DFT results

With MACE-MPA-0 (machine-learned potential), we obtain for the W-Fe-Ni compound WFe2Ni (space group P4/mmm, No. 123) (P = 2.5 GPa) a volume per atom of 11.7 A^3/atom.